Calculated properties

Rh2PdSn (I4/mmm, No. 139)
functional: r²SCAN
heat of formation: -0.29 eV atom⁻¹

NbCo2Al3 (P4/mmm), Cd substituting for Al (8-fold site), 1 in 12
functional: HSE
substitution energy E_sub: 2.67 eV

InGaO3 (Cmc21)
functional: DD-r2SCANH
strong-absorption onset (α = 10 μm⁻¹): 5.266 eV
reflectance at 589 nm: 8.669 %
n at 589 nm: 1.835
optical constant k at λ = 589 nm: 0.000
n at 193 nm: 2.060
optical constant k at λ = 193 nm: 0.325

Sn3PtS4Se4 (P3m1, No. 156), substitutional Sb on the Sn site (Sb_Sn) (site 1 of 3), 1 out of 9
functional: r²SCAN
theoretical widest gap in the density of states around E_F: 0.375 eV
theoretical energy separation between the highest filled and lowest empty states: 0.000 eV

Ni6AuAg3InSn (P3m1, No. 156)
functional: GGA-PBEsol
density of electronic states g(E) within roughly 0.4 eV on either side of the Fermi level: 1.035 states/eV per atom
shear modulus (VRH average): 44.45 GPa
aggregate Young's modulus Y (VRH): 119.8 GPa
c11: 191.6 GPa
c12: 101.3 GPa
c13: 92.27 GPa

In6Sn (R-3, No. 148), substitutional Cd on the Sn site (Cd_Sn), 1 out of 5
functional: HSE
density of electronic states g(E) within roughly 0.4 eV on either side of the Fermi level: 0.462 states/eV per atom

ScTi4In5 (P4/mmm), (110) surface, 8.5 Å film
functional: r²SCAN
work function φ: 4.00 eV

Sr (Im-3m), neutral Sr vacancy, 32-atom cell, from the pure elements
functional: r²SCAN
formation energy: 0.92 eV

Nb5Se4(1 1 0) surface (I4/m, No. 87), t_film = 20.9 Å
functional: HSE
work function φ: 3.76 eV

Nb3Mo2 (I4/mmm, No. 139)
functional: r²SCAN
density of electronic states g(E) within roughly 0.4 eV on either side of the Fermi level: 0.806 states/eV per atom

ScTl2BiS4 (P2/m, No. 10), substitutional Ge on the Bi site (Ge_Bi), 1 out of 4
functional: HSE
theoretical widest gap in the density of states around E_F: 0.521 eV
theoretical energy separation between the highest filled and lowest empty states: 0.000 eV

LaAu4 (I4/mmm), (001) surface, 9.7 Å film
functional: HSE
theoretical energy gap: 0.00 eV

HgZnSSe (Cm, No. 8), neutral antisite S on the Se sublattice (S_Se) (site 3 of 3), 48-atom host supercell, chemical potentials taken from the elemental phases
functional: GGA-PBEsol
formation energy: -0.20 eV

Nb2Mo (I4/mmm)
functional: GGA-PBEsol
remark: without LO-TO splitting
ω_max(Γ): 228 1/cm

BaCaAu2Sb2 (P-3m1), neutral Ca vacancy, 24-atom cell, from the pure elements
functional: HSE
remark: doubtful: it includes the strain energy of another functional's geometry
formation energy: 3.43 eV

CoFe (Pm-3m, No. 221)
functional: GGA-PBEsol
heat of formation: -0.03 eV atom⁻¹

Ru3Sn2S2 (R-3m, No. 166), neutral vacant Sn site (Va_Sn) (6-fold site), 28-atom host supercell
functional: HISS
density of electronic states g(E) within roughly 0.4 eV on either side of the Fermi level: 0.462 states/eV per atom

ScHf3Ir12 (P4/mmm, No. 123), neutral vacant Hf site (Va_Hf) (site 2 of 2), 32-atom host supercell, chemical potentials taken from the elemental phases
functional: r2SCAN+D3(BJ)-ATM
formation energy: 6.07 eV

SrPdZnGa (R3m, No. 160)
functional: WC
density of electronic states g(E) within roughly 0.4 eV on either side of the Fermi level: 0.468 states/eV per atom

MnNi6Ga (P-6m2, No. 187)
functional: PET-OMat-S (machine-learned potential)
heat of formation: -0.18 eV atom⁻¹

Nb3MoRu2 (Cmmm, No. 65)
functional: HSE
theoretical energy gap: 0.00 eV

BaAuSbSe3 (P21/m)
functional: OFR2
density of electronic states g(E) within roughly 0.4 eV on either side of the Fermi level: 0.109 states/eV per atom

VSnSSe3 (Pm, No. 6), freestanding sheet, number of layers: 2
functional: BEEF-vdW
work function φ: 5.81 eV

HfCu2Al (P63/mmc, No. 194)
functional: rev-vdW-DF2
density of electronic states g(E) within roughly 0.2 eV on either side of the Fermi level: 0.333 states/eV per atom